Calculated properties

At the DFT (PBE) level, the In2MoO6 (001) surface [P42/mnm, No. 136] (slab thickness = 19.3 Å) shows an ionization energy of 4.7 eV.
According to DFT (PBE), the Li3Al2GaO6 (010) surface [C2/m, No. 12] (slab thickness = 12.8 Å) has an ionization energy of 6.0 eV.
At the vdW-DF-cx level, the (100) surface of SnGeO4 [Cmmm] (13.1 Å film) shows an ionization energy of 7.9 eV.
At the DFT (PBE) level, the ordered Ge2.5Si0.5C (11-20) surface [P3m1, No. 156] (slab thickness = 9.0 Å) shows an ionization energy of 4.5 eV.
At the PBE+D3 level, the (11-20) surface of CuPt-ordered GaAlAs2 [R3m] (8.1 Å film) shows an ionization energy of 5.2 eV.
According to DFT-LDA, the ordered Ga0.5Al0.5P0.25As0.75 (11-20) surface [R3m, No. 160] (slab thickness = 7.9 Å) has an ionization energy of 5.4 eV.
According to DFT (PBE), the Cd2AsCl (11-20) surface [P3m1, No. 156] (slab thickness = 6.7 Å) has an ionization energy of 5.3 eV.
According to r2SCAN+D3(BJ), the beta-Ge3N4 (0001) surface (slab thickness = 7.8 Å) has an ionization energy of 6.2 eV.
At the DFT (PBEsol) level, a thin (110)-oriented layer of MgO (thickness ≈ 12 Å) shows an ionization energy of 4.7 eV.
According to DFT (PBE), the ordered Mg0.25Zn0.75O (11-20) surface [P3m1, No. 156] (slab thickness = 4.9 Å) has an ionization energy of 5.8 eV.
At the HSE06 hybrid DFT level, the TlInS2-II (11-20) surface (slab thickness = 3.8 Å) shows an ionization energy of 6.4 eV.
According to DFT (PBEsol), a two-dimensional structure of Hf4P2Se3SCl2 (remark: doubtful) has an ionization energy of 5.3 eV.